First-principles data

Formula, Space group, Case, Functional, Remark, Result
zinc-blende InP, F-43m, N on P's site next to a vacancy of In, hybrid DFT (HSE06), N_P–v_In(+3) can rearrange into a lower defect; the host may rearrange around N_P–v_In(+3); N_P–v_In can rearrange into a lower defect; v_In(0) can rearrange into a lower defect; the host may rearrange around v_In(0); v_In can rearrange into a lower defect, "binding energy Eb (Fermi energy at the valence band edge, energy released on pairing) 2.03 eV"
C, Fd-3m, Al on C's site next to Ge on C's site, hybrid DFT (HSE06), -, "binding energy Eb (Fermi energy at the valence band edge, energy released on pairing) 1.62 eV; binding energy Eb (Fermi energy at mid-gap, energy released on pairing) -2.59 eV; binding energy Eb (Fermi energy at the conduction band edge, energy released on pairing) -3.01 eV; binding energy Eb (neutral pair from neutral constituents, energy released on pairing) -0.81 eV"
bixbyite In2O3, -, F_O-V_In associate, DFT (r2SCAN), the host may rearrange around F_O–v_In(+2); the host may rearrange around v_In(+1), "binding energy Eb (F_O^{•} + V_In^{•} -> (F_O–V_In)^{••}, energy released on pairing) 0.54 eV"
low quartz (SiO2), -, F_O-Sn_Si associate, hybrid DFT (HSE06), the host may rearrange around F_O(0), "binding energy Eb (F_O^{×} + Sn_Si^{×} -> (F_O–Sn_Si)^{×}, energy released on pairing) 2.27 eV"
monoclinic HfO2, P21/c, Mg on Hf's site next to N on O's site, PBE0, -, "binding energy Eb (Mg_Hf^{×} + N_O^{••} -> (Mg_Hf–N_O)^{••}, energy released on pairing) 3.38 eV; binding energy Eb (Mg_Hf′′ + N_O^{••} -> (Mg_Hf–N_O)^{×}, energy released on pairing) 1.82 eV; binding energy Eb (Mg_Hf′′ + N_O′ -> (Mg_Hf–N_O)′′′, energy released on pairing) -0.75 eV"
wurtzite AlN, -, Li_Al-Li_Al associate, hybrid DFT (HSE06), Li_Al–Li_Al can rearrange into a lower defect, "binding energy Eb (Li_Al′ + Li_Al^{×} -> (Li_Al–Li_Al)′, energy released on pairing) 0.46 eV; binding energy Eb (Li_Al′ + Li_Al′ -> (Li_Al–Li_Al)′′, energy released on pairing) -0.17 eV; binding energy Eb (Li_Al′′ + Li_Al′ -> (Li_Al–Li_Al)′′′, energy released on pairing) -0.55 eV"
InGaZnO4, P2/m, "V_Zn-V_Zn associate, ordered alloy", hybrid DFT (HSE06), v_Zn–v_Zn(0) can rearrange into a lower defect; v_Zn–v_Zn can rearrange into a lower defect, "binding energy Eb (Fermi energy at mid-gap, energy released on pairing) 0.64 eV"
monoclinic Ga2O3, -, Ge_Ga-Ge_Ga associate, DFT (r2SCAN), -, "binding energy Eb (Ge_Ga^{•} + Ge_Ga^{•} -> (Ge_Ga–Ge_Ga)^{••}, energy released on pairing) -0.33 eV"
monoclinic ZrO2, P21/c, Sr on Zr's site next to a vacancy of O, hybrid DFT (HSE06), the host may rearrange around Sr_Zr–v_O(+2); the host may rearrange around Sr_Zr(+2), "binding energy Eb (Fermi level at the host's own trapped hole's level, energy released on pairing) 0.56 eV"
HfZrO4, Pc, "Ga on Hf's site next to Y on Hf's site, an ordered alloy", hybrid DFT (HSE06), the host may rearrange around Ga_Hf–Y_Hf(0), "binding energy Eb (neutral pair from neutral constituents, energy released on pairing) 0.60 eV"
cubic GaAs, -, Ga_As-Ga_As associate, hybrid DFT (HSE06), -, "binding energy Eb (Fermi energy at the valence band edge, energy released on pairing) 0.61 eV; binding energy Eb (Fermi energy at mid-gap, energy released on pairing) 0.70 eV; binding energy Eb (Fermi energy at the conduction band edge, energy released on pairing) -0.56 eV; binding energy Eb (neutral pair from neutral constituents, energy released on pairing) 0.73 eV"
4H-SiC, -, N_C-P_C associate, hybrid DFT (HSE06), -, "binding energy Eb (N_C^{•} + P_C^{•} -> (N_C–P_C)^{••}, energy released on pairing) -0.44 eV; binding energy Eb (N_C^{•} + P_C^{•} + e⁻ -> (N_C–P_C)^{•}, energy released on pairing) 0.04 eV; binding energy Eb (N_C^{•} + P_C^{•} + 2 e⁻ -> (N_C–P_C)^{×}, energy released on pairing) 0.50 eV"
wurtzite GaN, -, F_i-H_i associate, DFT (r2SCAN), F_i–H_i can rearrange into a lower defect; F_i can rearrange into a lower defect, "binding energy Eb (F_i^{×} + H_i^{•} -> (F_i–H_i)^{•}, energy released on pairing) 0.81 eV; binding energy Eb (F_i′ + H_i^{•} -> (F_i–H_i)^{×}, energy released on pairing) 1.38 eV"
cubic Y2O3, Ia-3, Ca on Y's site next to a vacancy of Y, PBE0, the host may rearrange around Ca_Y–v_Y(+1); the host may rearrange around v_Y(+2); a lower state of v_Y(+2) may be missing, "binding energy Eb (Ca_Y′ + V_Y^{••} -> (Ca_Y–V_Y)^{•}, energy released on pairing) 0.74 eV"
Si2N2O, Cmc21, O_N-O_N associate, hybrid DFT (HSE06), some electrons of O_N(-3) may be the host's own, "binding energy Eb (Fermi energy at the conduction band edge, energy released on pairing) -1.02 eV"
2H-MoS2, -, F_S-N_S associate, DFT (r2SCAN), -, "binding energy Eb (F_S^{•} + N_S′ -> (F_S–N_S)^{×}, energy released on pairing) 0.97 eV; binding energy Eb (F_S^{×} + N_S′ -> (F_S–N_S)′, energy released on pairing) 0.45 eV"